First-principles data

formula  system  theory  remark  result
atomic I adsorbed on Ru(0001) precovered with 5.9 I per nm²  1.02 nm² cell  RPBE//rev-vdW-DF2  the same calculation in rev-vdW-DF2 missed its lab check on clean surfaces  binding energy to the surface (negative if bound) -1.71 eV; adsorption energy difference from the bare surface (positive if weaker) 1.26 eV
NH2 on bare θ-TaN(0001) with an Ta outermost layer  associative (non-dissociative) adsorption at 1.12 nm⁻²  RPA@PBEsol//r2SCAN+rVV10  not checked against measurements; the surface is metastable, as it has a lower form; at best metastable, as a reacted form is lower in r2SCAN+rVV10  ΔE_ads (negative means binding) -4.26 eV
CoCp2 adsorbed on hydroxylated rutile SnO2(110), with 4.7 terminal OH and 4.7 bridging OH per nm²  associative (non-dissociative) adsorption at 0.78 nm⁻²  rev-vdW-DF2//r2SCAN+rVV10  not checked against measurements; a self-trapped state could be lower; the gap nearly closes, so it's sensitive to the cell and method; depends on the slab's thickness  ΔE_ads (negative means binding) -1.57 eV
benzene adsorbed on W(110), with half a layer of O in threefold hollows (2×1)  associative (non-dissociative) adsorption at 0.88 nm⁻²  rev-vdW-DF2  not checked against measurements  ΔE_ads (negative means binding) -0.57 eV
HI adsorbed on Si-terminated tetragonal MoSi2(112)  -  rev-vdW-DF2  this method missed its lab check; some starts fell apart, so it may be short-lived  binding energy to the surface (negative if bound) -0.33 eV
SiHF3 adsorbed on Si-terminated CoSi2(111)  -  RPBE//rev-vdW-DF2  the same calculation in rev-vdW-DF2 missed its lab check  binding energy to the surface (negative if bound) 0.08 eV; formation energy taking HF(g), SiH4(g) and H2(g) as reference states -3.44 eV
NH2 adsorbed on bare hexagonal La2O3(0001)  associative (non-dissociative) adsorption at 0.83 nm⁻²  HSE06-D3//r2SCAN+rVV10  not checked against measurements  ΔE_ads (negative means binding) -0.63 eV
HF adsorbed on Si(111), with one Cl on each top Si atom  coverage 0.87 per nm², intact  RPBE-D3//r2SCAN+rVV10  not checked against measurements  ΔE_ads (negative means binding) -0.14 eV
Si(OEt)4 adsorbed on hydroxylated bixbyite Y2O3(111), with 3.1 bridging OH per nm²  coverage 0.52 per nm², intact  HSE06-D3//r2SCAN+rVV10  not checked against measurements  ΔE_ads (negative means binding) -2.82 eV
MeCHO adsorbed on hydroxylated monoclinic HfO2(-111), with 2.3 terminal OH and 2.3 bridging OH per nm²  coverage 0.76 per nm², intact  RPBE-D3//r2SCAN+rVV10  not checked against measurements; a bond of the surface opens  ΔE_ads (negative means binding) -0.94 eV
TiCpCl3 adsorbed on N/Ti-terminated TiN(100)  -  r2SCAN+rVV10//rev-vdW-DF2  the same calculation in rev-vdW-DF2 missed its lab check  binding energy to the surface (negative if bound) -2.55 eV; E_f (vs. Ti(s), CH4(g), HCl(g), H2(g)) -0.98 eV
atomic S adsorbed on bare C54-TiSi2(001)  0.64 adsorbates per nm²  r2SCAN+rVV10  not checked against measurements; the thin slab distorts; the surface is metastable, as it has a lower form  ΔE_ads (negative means binding) -5.52 eV
GaMe3 adsorbed on chlorinated rutile TiO2(110), with 2.6 terminal Cl and 2.6 bridging Cl per nm²  associative (non-dissociative) adsorption at 0.87 nm⁻²  ωB97M-V//r2SCAN+rVV10  not checked against measurements; depends on the slab's thickness; at best metastable, as a reacted form is lower in r2SCAN+rVV10  ΔE_ads (negative means binding) -0.88 eV
SiMe3(NMe2) adsorbed on amorphous Al2O3 with 7.2 F per nm²  coverage 0.90 per nm², intact  ωB97M-V//r2SCAN+rVV10  not checked against measurements; one small patch, and a learned potential made the glass; the surface is metastable, as it has a lower form; a bond of the surface opens  ΔE_ads (negative means binding) -2.00 eV
SiH4 adsorbed on bare MgO(100)  coverage 0.71 per nm², intact  RPA@PBEsol//r2SCAN+rVV10  not checked against measurements  ΔE_ads (negative means binding) -0.16 eV
Si(OEt)4 adsorbed on bare Cu(111)  coverage 0.67 per nm², intact  vdW-DF2  the same calculation in r2SCAN+rVV10 missed its lab check  ΔE_ads (negative means binding) -0.77 eV